At the GGA-PBE level, the (010) surface of HfPdSi [Pnma] (7.8 Å film) shows an average nearest-neighbor distance of 2.542 Å, a slab thickness between the outermost nuclei of 6.089 Å and a minimum interatomic distance of 2.420 Å. According to GGA-PBE, In2Ga2MgCdO8 [Pm, #6] has an electron band mass of 0.21 m0. At the LAK level, the neutral Sb_Al defect in ordered AlAs0.25Sb0.75 [I-42m, #121] (relative to the pure elements, supercell of 32 atoms) (remark: doubtful: it includes the strain energy of another functional's geometry) shows an E_form of 2.3 eV. At the SevenNet-0 (machine-learned potential) level, a two-dimensional crystal of TaNbMo2S8 shows a mixing enthalpy ΔH_mix with respect to NbMoS4 and TaMoS4 in the same 2D structure of -0.615 meV/atom. At the GGA-PBEsol level, the (100) surface of CoAgIr [Imm2] (6.7 Å film) shows a work function Φ of 4.4 eV. At the GGA-PBE level, Sb substituting for Si in Cs2SiF6 [Fm-3m] (1 in 4) shows a substitution energy of 6.2 eV. At the GGA-PBEsol level, the (001) face of TiNiSi2 [Pmmn, #59] (14.5 Å thick film) shows a mean density of states in a window of roughly ±0.2 eV centred on EF of 0.594 states/eV per atom. According to RPBE, a two-dimensional crystal of ordered GaSe0.5S0.5 (remark: doubtful) has a hole effective mass mh* harmonically averaged over directions of 4.149 m0. At the GGA-PBE level, the (11-20) face of FeCoSi4 [R-3m, #166] (5.7 Å thick film) (remark: doubtful) shows a surface formation energy of 1.6 J/m2. At the GGA-PBEsol level, the (100) face of ordered Ga0.2Al0.8Sb [Imm2, #44] (8.7 Å thick film) shows a computed minimum direct band gap of 0.647 eV. Measurements on Ga0.2Al0.8Sb (alloy, F-43m) find a band gap of 1.49 eV (300 K, cast ingot, p-type 8.6e17 to 2.8e18 cm-3, optical). At the GGA-PBEsol level, the neutral Pd_Sc defect in AuCu3-type ScPd3 (palladium-rich, 32 atoms/cell) shows an E_form of 0.3 eV. According to r²SCAN, the (001) face of FeMoSi2 [P2_1, #4] (4.7 Å thick film) (remark: doubtful: it includes the strain energy of another functional's geometry) has a surface formation energy of 2.2 J/m2. At the GGA-PBEsol level, As substituting for Se in a sheet of GaSe (1 in 18) (remark: doubtful) shows a substitution energy of 1.8 eV. According to PW91, VMnC [I-4m2] (remark: doubtful: it includes the strain energy of another functional's geometry) has a ΔHf of -0.2 eV/atom. According to PBE+D3(BJ), niobium disulphide [P6_3/mmc, #194] has a ΔHf of -1.2 eV/atom. In the lab, NbS2 (phase not stated) shows a formation enthalpy of -356 kJ/mol (298.15 K). At the r²SCAN level, the (100) face of ordered Sn0.25Si0.75 [P2/m, #10] (5.7 Å layer with hydrogen surface passivation) shows an ionization energy of 5.0 eV.